DFT results

As2TeS2 in C2; r2SCAN+rVV10; magnetic moment: 0.00 μB/atom
GeS2 in P-4m2; r2SCAN+rVV10; magnetic moment: 0.00 μB/atom
SrAl2C2 in P-3m1; DFT-r2SCAN; magnetic moment: 0.00 μB/atom
Mg3Zr4N7 in R3; DFT-r2SCAN; magnetic moment: 0.00 μB/atom